Compound & Symmetry & Case & Functional & Remark & Result \\
\hline
clean Si(100)-p(2×2) surface with asymmetric dimers & - & surface Si atom (bonded to 3 Si, and to Cl of the adsorbate; 0.4 Å below the adsorbate-free surface's top heavy atom; one of 4 alike) beside reacted GeCl4 (split into Cl2Ge (on Si) and 2 × Cl (on Si)), at a coverage of 0.85/nm² & r2SCAN on r2SCAN+rVV10 geometries & other products may be lower & Bader charge on Si in the ground state 0.24 e; Bader charge of Si with the core hole (hole charge included) -0.70 e; range (max − min) of Si 2p3/2 shifts over like atoms in the initial-state approximation 0.16 eV \\
α-quartz SiO2 & P3221, No. 154 & Zr_Si–C_O center, defect charge of +2 & r2SCAN meta-GGA & - & net atomic charge from Bader analysis for one Si atom 3.4 Å from the center of the defect 3.22 e; net atomic charge from Bader analysis for one Si atom 3.5 Å from the center of the defect 3.22 e; net atomic charge from Bader analysis for one O atom 3.8 Å from the center of the defect -1.60 e; net atomic charge from Bader analysis for one O atom 3.9 Å from the center of the defect -1.61 e; net atomic charge from Bader analysis for one Si atom 4.2 Å from the center of the defect 3.21 e; net atomic charge from Bader analysis for one Si atom 4.3 Å from the center of the defect 3.23 e \\